DFT results

Ca3PCl3 [Pm-3m]
functional: r²SCAN + spin-orbit coupling
conduction spin splitting coefficient α: 0.00 eV Å

BaHfSeS2 [#123]
functional: r²SCAN + spin-orbit coupling
conduction spin splitting coefficient α: 0.00 eV Å

NaNbO3 [Pm-3m]
functional: r²SCAN + spin-orbit coupling
conduction spin splitting coefficient α: 0.00 eV Å

cubic SZO [#221]
functional: r²SCAN + spin-orbit coupling
conduction spin splitting coefficient α: 0.00 eV Å

cubic calcium titanium oxide [#221]
functional: r²SCAN + spin-orbit coupling
conduction spin splitting coefficient α: 0.00 eV Å